Calculated properties

According to MS-B86bl, MgAg₈Sn₂ (110) (C2/m) (7.9 Å film) (remark: doubtful: it includes the strain energy of another functional's geometry) has a γ_surf of 0.9 J/m2.
According to r2SCAN meta-GGA, the (110) surface of MgLa2Al (Fm-3m) (8.1 Å film) has a γ_surf of 0.9 J/m2.
According to HSE06 hybrid DFT, BaIrPdIn₂ (100) (P4/nmm) (7.0 Å film) (remark: doubtful: it includes the strain energy of another functional's geometry) has a γ_surf of 0.8 J/m2.
At the r2SCAN+rVV10 level, FePt₃Ni₄ (010) (Immm) (7.5 Å film) (remark: doubtful: it includes the strain energy of another functional's geometry) shows a γ_surf of 2.7 J/m2.
According to DFT (PBEsol), Zr₆PdIn (100) (I4/mmm) (6.6 Å film) has a γ_surf of 1.7 J/m2.
According to r2SCAN+SOC, Ag₂GeTe₃ (110) (Cmc2₁) (6.6 Å film) (remark: doubtful: it includes the strain energy of another functional's geometry) has a γ_surf of 0.2 J/m2.
At the r2SCAN meta-GGA level, the (100) surface of Tl5Br4I (C2/m) (20.3 Å film) shows a γ_surf of 0.2 J/m2.
According to HISS, SrY₄In₅ (110) (P4/mmm) (8.0 Å film) (remark: doubtful: it includes the strain energy of another functional's geometry) has a γ_surf of 0.8 J/m2.
According to N12, Ir₃Se₂Te₄ (110) (C2/m) (7.7 Å film) has a γ_surf of 1.0 J/m2.
According to r2SCAN meta-GGA, trigonal Na₃InCl₆ (0001) (18.5 Å film) has a γ_surf of 0.1 J/m2.
At the MACE-MPA-0 (machine-learned potential) level, Mg₆Bi₂N (111) (Fm3̄m) (15.6 Å film) shows a γ_surf of 0.4 J/m2.
According to r2SCAN meta-GGA, Hf₆CoPd₂ (010) (Amm2) (13.7 Å film) has a γ_surf of 1.6 J/m2.